Computed values

Crystal; Symmetry; Theory; Result
WNiF6; R-3, #148; r2SCAN meta-GGA; "elastic constant C33 99.81 GPa; elastic constant C44 42.37 GPa; largest spin moment on one atom 1.683 μB; Poisson's ratio (Hill average) 0.237; longitudinal speed of sound in a polycrystal 3.407 km/s; transverse speed of sound in a polycrystal 2.001 km/s"
VMoCr2N4; P3m1, #156; HSE06 hybrid DFT; "elastic constant C33 913.2 GPa; elastic constant C44 265.9 GPa; Poisson's ratio (Hill average) 0.210; longitudinal speed of sound in a polycrystal 9.835 km/s; transverse speed of sound in a polycrystal 5.959 km/s; elastic Debye temperature 960.8 K"
CoNbSi2; P4/nmm, #129; DFT (PBEsol); "elastic constant C33 278.0 GPa; elastic constant C44 150.3 GPa; Poisson's ratio (Hill average) 0.230; longitudinal speed of sound in a polycrystal 7.455 km/s; transverse speed of sound in a polycrystal 4.417 km/s; elastic Debye temperature 612.8 K"
ReWS3Te; P3m1, #156; HSE06+D3(BJ); "elastic constant C33 90.96 GPa; elastic constant C44 25.89 GPa; Poisson's ratio (Hill average) 0.223"
Cd2MgBeSe4; P-42m, #111; DFT (PBEsol); "elastic constant C33 69.85 GPa; elastic constant C44 28.55 GPa; highest zone-centre vibration of the computed cell 440.1 cm⁻¹; Poisson's ratio (Hill average) 0.337; longitudinal speed of sound in a polycrystal 4.135 km/s; transverse speed of sound in a polycrystal 2.050 km/s"
PbLu2I2; R-3m, #166; rVV10; "elastic constant C33 36.36 GPa; elastic constant C44 11.67 GPa; Poisson's ratio (Hill average) 0.269"
Al3NiW2; R-3m, #166; DFT (PBEsol); "elastic constant C33 473.5 GPa; elastic constant C44 137.7 GPa; Poisson's ratio (Hill average) 0.224; longitudinal speed of sound in a polycrystal 6.178 km/s; transverse speed of sound in a polycrystal 3.684 km/s; elastic Debye temperature 509.6 K"
ZnYBa; P4/mmm, #123; DFT (PBEsol); "elastic constant C33 46.21 GPa; elastic constant C44 20.65 GPa; Drude plasma energy (mean over directions) 2.947 eV; Drude plasma energy (in the basal plane) 3.312 eV; Drude plasma energy (along c) 2.027 eV; resistivity times mean free path, ρλ (mean over directions) 18.47 10⁻¹⁶ Ω m²"
Tl2O6BrCl; R3m; DFT (PBEsol); "elastic constant C33 16.81 GPa; elastic constant C44 10.09 GPa; highest zone-centre vibration of the computed cell 903.1 cm⁻¹; energy of mixing from TlO3Cl and TlO3Br in the R3m structure 4.366 meV/atom; Poisson's ratio (Hill average) 0.277; longitudinal speed of sound in a polycrystal 2.323 km/s"
In3PdCu2Y3; P-62m, #189; HISS; "elastic constant C33 92.53 GPa; elastic constant C44 67.79 GPa; highest zone-centre vibration of the computed cell 175.1 cm⁻¹; Poisson's ratio (Hill average) 0.295; longitudinal speed of sound in a polycrystal 4.353 km/s; transverse speed of sound in a polycrystal 2.346 km/s"
Zn4Sc3Si2; P-62m, #189; DFT (PBEsol); "elastic constant C33 186.1 GPa; elastic constant C44 97.94 GPa; Poisson's ratio (Hill average) 0.202; longitudinal speed of sound in a polycrystal 6.330 km/s; transverse speed of sound in a polycrystal 3.870 km/s; elastic Debye temperature 504.4 K"
La2Pd2SnAs; P-6m2; DFT (PBEsol); "elastic constant C33 90.94 GPa; elastic constant C44 35.45 GPa; Drude plasma energy (mean over directions) 2.957 eV; Drude plasma energy (in the basal plane) 3.267 eV; Drude plasma energy (along c) 2.208 eV; resistivity times mean free path, ρλ (mean over directions) 24.39 10⁻¹⁶ Ω m²"
LuAu4; I4/mmm; r2SCAN meta-GGA; "elastic constant C33 171.7 GPa; elastic constant C44 41.50 GPa; Poisson's ratio (Hill average) 0.390; longitudinal speed of sound in a polycrystal 3.186 km/s; transverse speed of sound in a polycrystal 1.355 km/s; elastic Debye temperature 168.5 K"
Pd3Se2; R32, #155; DFT (PBEsol); "elastic constant C33 162.8 GPa; elastic constant C44 36.61 GPa; Poisson's ratio (Hill average) 0.354; longitudinal speed of sound in a polycrystal 4.236 km/s; transverse speed of sound in a polycrystal 2.015 km/s; elastic Debye temperature 255.9 K"
PtPdZr4; P4/mmm, #123; DFT (PBEsol); "elastic constant C33 168.5 GPa; elastic constant C44 71.62 GPa; Poisson's ratio (Hill average) 0.325; longitudinal speed of sound in a polycrystal 4.787 km/s; transverse speed of sound in a polycrystal 2.437 km/s; elastic Debye temperature 302.5 K"
SnTiS2Te2; P3m1, #156; rVV10; "elastic constant C33 38.80 GPa; elastic constant C44 9.27 GPa; Poisson's ratio (Hill average) 0.292"
Sc4CuC2S; P-6m2, #187; DFT (PBEsol); "elastic constant C33 185.5 GPa; elastic constant C44 44.58 GPa; Poisson's ratio (Hill average) 0.284; longitudinal speed of sound in a polycrystal 6.797 km/s; transverse speed of sound in a polycrystal 3.733 km/s; elastic Debye temperature 500.7 K"
Ti6Si2C; P4/mmm, #123; DFT (PBEsol); "elastic constant C33 198.7 GPa; elastic constant C44 82.70 GPa; Poisson's ratio (Hill average) 0.301; longitudinal speed of sound in a polycrystal 7.346 km/s; transverse speed of sound in a polycrystal 3.922 km/s; elastic Debye temperature 537.4 K"
Sn3Si4Ge7; R3m, #160; DFT (PBEsol); "elastic constant C33 137.9 GPa; elastic constant C44 37.13 GPa; Poisson's ratio (Hill average) 0.242; Vickers hardness (empirical estimate) 6.066 GPa; longitudinal speed of sound in a polycrystal 4.974 km/s; transverse speed of sound in a polycrystal 2.900 km/s"
RbCaCO3F; P-6m2; vdW-DF3-opt2; "elastic constant C33 109.2 GPa; elastic constant C44 18.88 GPa; Poisson's ratio (Hill average) 0.296; longitudinal speed of sound in a polycrystal 5.348 km/s; transverse speed of sound in a polycrystal 2.877 km/s; elastic Debye temperature 389.0 K"
CuCo3Nb2; R-3m, #166; DFT (PBEsol); "elastic constant C33 412.8 GPa; elastic constant C44 90.88 GPa; Poisson's ratio (Hill average) 0.303; longitudinal speed of sound in a polycrystal 6.422 km/s; transverse speed of sound in a polycrystal 3.417 km/s; elastic Debye temperature 489.9 K"
NiCoYB2; I-4m2, #119; DFT (PBEsol); "elastic constant C33 162.7 GPa; elastic constant C44 131.8 GPa; Drude plasma energy (mean over directions) 4.710 eV; Drude plasma energy (in the basal plane) 4.162 eV; Drude plasma energy (along c) 5.648 eV; resistivity times mean free path, ρλ (mean over directions) 10.74 10⁻¹⁶ Ω m²"
AuIr2Sc4; R-3m, #166; DFT (PBEsol); "elastic constant C33 187.9 GPa; elastic constant C44 57.99 GPa; Poisson's ratio (Hill average) 0.333; longitudinal speed of sound in a polycrystal 4.489 km/s; transverse speed of sound in a polycrystal 2.246 km/s; elastic Debye temperature 282.1 K"
YInO2S; P4mm; DFT (PBEsol); "elastic constant C33 165.2 GPa; elastic constant C44 21.33 GPa; Poisson's ratio (Hill average) 0.325; longitudinal speed of sound in a polycrystal 5.361 km/s; transverse speed of sound in a polycrystal 2.728 km/s; elastic Debye temperature 351.1 K"
Pt2Hf2Ca; I4/mmm, #139; DFT (PBEsol); "elastic constant C33 160.9 GPa; elastic constant C44 33.34 GPa; Poisson's ratio (Hill average) 0.349; longitudinal speed of sound in a polycrystal 3.855 km/s; transverse speed of sound in a polycrystal 1.858 km/s; elastic Debye temperature 221.3 K"
Mg4KP3; P4/mmm, #123; AM05; "elastic constant C33 41.69 GPa; elastic constant C44 1.63 GPa; Poisson's ratio (Hill average) 0.314"
MgCdHg2Se4; I-42m; DFT (PBEsol); "elastic constant C33 59.96 GPa; elastic constant C44 21.29 GPa; Poisson's ratio (Hill average) 0.368; longitudinal speed of sound in a polycrystal 3.322 km/s; transverse speed of sound in a polycrystal 1.516 km/s; elastic Debye temperature 167.4 K"
Sn2PbSi; P-6m2; DFT-LDA; "elastic constant C33 104.7 GPa; elastic constant C44 22.78 GPa; Poisson's ratio (Hill average) 0.281; longitudinal speed of sound in a polycrystal 3.578 km/s; transverse speed of sound in a polycrystal 1.974 km/s; elastic Debye temperature 210.5 K"
GaCd2KSe4; I-4, #82; DFT (PBEsol); "elastic constant C33 57.26 GPa; elastic constant C44 0.32 GPa; Poisson's ratio (Hill average) 0.464"
ordered Mg0.5Cd0.5O; R3m, #160; DFT-LDA; "elastic constant C33 223.1 GPa; elastic constant C44 22.69 GPa; Poisson's ratio (Hill average) 0.387; longitudinal speed of sound in a polycrystal 5.468 km/s; transverse speed of sound in a polycrystal 2.346 km/s; elastic Debye temperature 332.4 K"
Be2MgAs2; P-3m1, #164; DFT (PBEsol); "elastic constant C33 158.0 GPa; elastic constant C44 30.09 GPa; Poisson's ratio (Hill average) 0.254; longitudinal speed of sound in a polycrystal 5.956 km/s; transverse speed of sound in a polycrystal 3.421 km/s; elastic Debye temperature 451.4 K"
Ca4MgAg; P4/mmm; DFT (PBEsol); "elastic constant C33 34.51 GPa; elastic constant C44 16.66 GPa; Drude plasma energy (mean over directions) 4.302 eV; Drude plasma energy (in the basal plane) 4.444 eV; Drude plasma energy (along c) 4.003 eV; resistivity times mean free path, ρλ (mean over directions) 14.52 10⁻¹⁶ Ω m²"